According to GW (G0W0@PBE), trigonal SiGe in P3m1, trigonal has a theoretical minimum direct band gap of 0.991 eV.
At the GW (G0W0@PBEsol) level, 4H-SiC in P63mc shows a theoretical minimum direct band gap of 4.336 eV. In the lab, SiC (3C, F-43m) shows a smallest direct gap of 6.0 eV (298 K).